Calculated properties

LAK on r²SCAN geometries gives Si-doped MgZnO2 (Pmc2₁) with 3.12% of the Mg sites replaced by Si (6.6×10²⁰ cm⁻³) (ordered-alloy model without spin-orbit coupling, periodic arrangement of neutral dopant atoms, undoped bulk r2SCAN cell dimensions) (remark: the same calculation in HSE06 missed its lab check) an optical (conductivity) effective mass of electrons in the a direction (undoped host, RBA, same carrier density) of 0.496 m₀, a rigid-band electron optical mass along [010] of the dopant-free host at the same carrier concentration of 0.514 m₀ and an optical effective mass along the c axis (undoped host, rigid bands, same electron concentration) of 0.505 m₀.

HSE06 on r²SCAN geometries predicts that orthorhombic Pmc2₁ MgZnO2 with In at 1.3×10²¹ cm⁻³ on 6.25% of Mg sites (ordered-alloy model without spin-orbit coupling, periodic arrangement of neutral dopant atoms, undoped bulk r2SCAN cell dimensions) (remark: this method missed its lab check) has an optical (conductivity) effective mass of electrons in the a direction (undoped host, RBA, same carrier density) of 0.480 m₀, a rigid-band electron optical mass along [010] of the dopant-free host at the same carrier concentration of 0.496 m₀ and an optical effective mass along the c axis (undoped host, rigid bands, same electron concentration) of 0.488 m₀.